compound & space group & case & theory & remark & highest zone-center phonon frequency [cm-1] \\
\hline
TaCu$_6$Ni$_2$ & C2/m, #12 & - & MACE-MPA-0 (machine-learned potential) & without LO-TO splitting & 212 \\
Mn2Ti2CSi2 & I4/mmm & - & HSE06 & doubtful; without LO-TO splitting & 796 \\
ZrNiSi3 & Cmmm & - & MACE-MPA-0 (machine-learned potential) & without LO-TO splitting & 475 \\
Ca3Ag2In & P4/mmm & - & HISS & without LO-TO splitting & 175 \\
Ti$_4$TaC$_5$ & I4/m, #87 & - & PET-OMAD-S (machine-learned potential) & without LO-TO splitting & 696 \\
TiSi & Cmmm, #65 & uniaxial ε_[001] = +1.5%, ε$_⊥$ = 0 & SG4 & without LO-TO splitting & 352 \\
EuLi$_4$P$_3$ & P4/mmm, #123 & - & HSE06 & without LO-TO splitting & 483 \\
CuGa$_2$S$_4$ & P$\bar{3}$m1, #164 & - & r2SCAN+rVV10 & without LO-TO splitting & 445 \\
Cd$_3$W$_2$N$_6$ & I4/mmm, #139 & - & PET-MAD-S 1.6 (machine-learned potential) & without LO-TO splitting & 1018 \\
MnRh$_2$WO$_8$ & P2/m, #10 & - & MACE-MPA-0 (machine-learned potential) & without LO-TO splitting & 770 \\
Ba$_2$ZnO$_3$ & P$\bar{3}$m1, #164 & - & PBEsol & without LO-TO splitting & 428 \\
MgAlAsSe & R3m, #160 & - & PET-OMat-S (machine-learned potential) & without LO-TO splitting & 332 \\
AlNbO$_4$ & P2$_1$2$_1$2, #18 & ε$_{biax}$ = +1% in the (100) plane & PBEsol & without LO-TO splitting & 812 \\
TiNbPb2As2 & P4mm & - & HSE06 & without LO-TO splitting & 278 \\
Rh$_2$NiAl$_4$ & R$\bar{3}$m, #166 & - & HSE06 & without LO-TO splitting & 363 \\
Al$_4$BNP$_4$ & R3m, #160 & - & MACE-MPA-0 (machine-learned potential) & without LO-TO splitting & 635 \\